Computed values

HSEsol gives tetragonal La2Pt5Si2 in #123 (keeping the Y2Pt5Si2 lattice) (remark: doubtful) a DOS near E_F (about ±0.2 eV) of 0.332 states/eV per atom.
DFT-r2SCAN predicts that tetragonal Y6AlN7 in #139 has a D_calc of 5.583 g/cc, a mean NN distance of 2.292 angstrom, a lattice parameter along the a axis of 3.430 angstrom, a unit-cell edge length c of 33.30 angstrom and an Y-site bond length averaged over the 6 nearest neighbours of 2.427 angstrom.
WC gives cubic perovskite NaNbO3 (pressure: 2 GPa) a lowest zone-center optical phonon frequency (negative if imaginary) of -159.5 1/cm.
HSEsol gives orthorhombic Cd3HgSe4 in #25 a computed VBM–CBM gap of 0.94 eV.
PET-OMat-S (machine-learned potential) predicts that hexagonal Ti4PbSiN2 in #187 (keeping the Ti4SnSiN2 lattice) has a c44 of 96.73 GPa, a polycrystalline Poisson's ratio ν (Hill average) of 0.289, an isotropic aggregate V_P of 6.308 km/s, a polycrystalline shear wave velocity of 3.435 km/s and a θ_D from the mean sound velocity of 479.7 K.
GW (G₀W₀@HSE06) predicts that cubic ZnSe in #217 has a computed minimum direct energy gap of 3.388 eV and an optical transition energy (median) of 7.106 eV. When ZnSe (F-43m) is measured, the band gap is 2.6 eV (300 K).
DFT-HSE06 predicts that tetragonal In3Ga2N5 in #119 has a computed VBM–CBM gap of 1.14 eV.
DFT-PBEsol predicts that tetragonal Fe2InS2 in #139 has a cell volume per atom of 16.4 Å^3/atom.